DFT results

| Formula | Symmetry | Case | Method | Remark | Result |
|---|---|---|---|---|---|
| reaction SiH3N(CH3)2* → N(CH3)2* + SiH3* on Ni/Si-terminated NiSi(111) precovered with 1.9 (EtCp) per nm² | - | surface cell area 1.54 nm² | rev-vdW-DF2 | - | TS N···Si distance (bond cleavage) 1.98 Å; absolute value of the transition-state imaginary frequency, frozen slab 226 cm^-1; q_Bader(ads) at the TS -0.32 e; ΔE_ZPE‡ for the forward reaction -0.03 eV |
| monoclinic InGaZnO4 | P2/m | vacancy–zinc defect pair (VGa–ZnGa), no cation disorder, net spin moment per supercell 2 μB in charge state 0 and 1 μB in charge state -1 | HISS | the carrier changes its orbital on the way; one vibration describes it poorly; such barriers missed their lab check, and real ones can be far lower | Eb,n (classical, CC diagram, q = 0 before capture) 0.00 eV; Marcus barrier height for electron trapping at the defect with charge 0 0.00 eV; Marcus hole-capture barrier, q = -1 0.01 eV |
| a-In–Ga–Zn–O with cation ratio In:Ga:Zn = 2:1:3 | - | O atom (bonded to 1 In, 1 Ga and 2 Zn at 1.85 to 2.26 Å), defect-free, melt-quenched sample 6 | r2SCAN with semicore states | such values missed their lab check; a learned potential made the glass; the sign means little, as η is near 1 | C_Q(¹⁷O) 2.07 MHz |
| a-GaZnO (Ga:Zn = 2:1) | - | O atom (bonded to 3 Ga at 1.86 to 1.90 Å), defect-free, melt-quenched sample 8 | LAK on r2SCAN geometries | such values missed their lab check; a learned potential made the glass | C_Q(¹⁷O) 4.96 MHz |
| SiGe:V (F-43m, N_V = 7.3×10²⁰ cm⁻³, 3.12% of Ge sites) | - | non-SOC calculation, ordered alloy host at its undoped r2SCAN lattice constants, periodic neutral impurity array | r2SCAN meta-GGA | not checked against measurements | Fermi level position below the VBM in a rigid-band model of the undoped host with the same number of holes 0.296 eV; density of states at the Fermi energy for a rigid-band model of the pristine host with equal hole density 4e+21 per eV per cm³ |
| Ga3AlP4 | P-43m | Ba on Ga's site, an ordered alloy | DD-RSH-CAM | this method missed its lab check | most positive stable charge 1 e; lowest value of q among the stable charge states -1 e |
| gaseous Fe(OAc)3⁻ | - | quintet, anion of: tris(acetato)iron | ωB97X-D3(BJ) | - | net atomic charge of iron in the Hirshfeld scheme 0.41 e; least positive Hirshfeld charge on one acetato ligand -0.48 e; most positive Hirshfeld charge on one acetato ligand -0.47 e; net Hirshfeld spin population at the Fe site 3.69; Hirshfeld spin population on each acetato ligand 0.10 |
| atomic H adsorbed on Si-terminated NbSi2(10-12) precovered with 5.2 Cl per nm² | - | 1.53 nm² cell | rev-vdW-DF2 | - | net Bader charge of the adsorbate -0.61 e; Δφ on adsorption 0.07 eV; top harmonic vibrational frequency of the adsorbed species 1985 cm^-1 |
| vacant O site near the interface between SiO2 and relaxed Si0.25Ge0.75(001) | - | 1.6 Å deep in amorphous SiO2 from interface 2, site coordinated to 2 Si, EF = 0 measured from the Si0.25Ge0.75 VBM, molecular O2 reference | HSE06 hybrid DFT | one site in one model; not checked against measurements | defect formation energy E_f for q = +2 7.73 eV; defect formation energy E_f for q = +1 7.61 eV; defect formation energy E_f for q = 0 5.16 eV |
| cubic TiN | Fm-3m | Sn impurity, chemical potentials bounded by the elemental phases or spontaneous vacancy formation, competing compounds not considered | r2SCAN meta-GGA | not checked against measurements | activation energy for interstitial diffusion at equilibrium under Ti-rich conditions, referenced to the most stable site 11.04 eV; activation energy for interstitial diffusion at equilibrium under N-rich conditions, referenced to the most stable site 13.25 eV |
| a-InZnO (In:Zn = 1:2) | - | O atom (bonded to 1 In and 2 Zn; 2.87 Å from the defect) at an O vacancy holding one H (charge -1; as H on metal; the missing O was bonded to 2 In and 2 Zn; nearest metals In at 1.9 Å, Zn at 2.1 Å, Zn at 2.1 Å, In at 2.2 Å and Zn at 3.5 Å) | LAK on r2SCAN geometries | such values missed their lab check; a learned potential made the glass; it may ionize in a larger cell; metals trap two of the electrons, and in HSE06 such forms are almost never as stable as charge +1 | C_Q(¹⁷O) 4.21 MHz |
| initially bare ZrN(100), after adsorbing 7.2 H per nm² | - | reaction H(g) → H(surface), 0.84 nm² cell | rev-vdW-DF2//r2SCAN+rVV10 | not checked against measurements; a rebuilt layer, which a real surface needn't reach | average reaction energy from zero to this coverage -2.41 eV |
| a-InGaO (In:Ga = 3:1) | - | In atom (neighbours O at 2.07, 2.10, 2.13, 2.22 and 2.23 Å; nearest metal Ga at 2.89 Å; 2.35 Å from the defect) at an O vacancy (charge +1; the missing O was bonded to 2 In and 1 Ga; nearest metals Ga at 1.7 Å, In at 2.3 Å, In at 2.4 Å, In at 3.1 Å and Ga at 3.5 Å) | LAK on r2SCAN geometries | not checked against measurements; a learned potential made the glass; the isotropic part lacks core polarization; this form is never the stable one in HSE06 | ¹¹⁵In Fermi contact hyperfine coupling 58.0 MHz; principal value of A(¹¹⁵In) with the smallest magnitude 44.0 MHz; ¹¹⁵In hyperfine coupling tensor principal component (intermediate in magnitude) 46.0 MHz; ¹¹⁵In HFCC (largest-magnitude principal component) 83.0 MHz |
| SrZrO3 in the perovskite structure with 1 vacant Sr site and 1 vacant O site for every 8 formula units | - | most stable configuration found, stress-free, Pm symmetry | DFT (PBEsol) | not checked against measurements | calculated band gap 3.12 eV |
| amorphous In-Ga-Zn oxide (In:Ga:Zn = 4:1:1) | - | O atom (bonded to 2 In and 1 Zn; 2.88 Å from the defect) at an O vacancy holding one H (charge -1; as H on metal; the missing O was bonded to 4 In; nearest metals In at 1.8 Å, In at 2.1 Å, In at 2.5 Å, In at 2.5 Å and Ga at 3.4 Å) | HSE06 on r2SCAN geometries | such values missed their lab check; a learned potential made the glass; it may ionize in a larger cell; metals trap two of the electrons, and in HSE06 such forms are almost never as stable as charge +1 | C_Q(¹⁷O) 4.75 MHz |
| pristine m-ZrO2(001) | - | ordered monolayer of the thiol C6H6S (R-SH → RS* + H*, R = phenyl, H* on a surface anion), surface density 3.73 molecules per nm², 1 in each cell | r2SCAN+rVV10 on rev-vdW-DF2 geometries | not checked against measurements; the surface may rebuild to a lower form | energy of reaction per attached molecule starting from the unfunctionalised substrate and the gas (negative if downhill) -1.84 eV |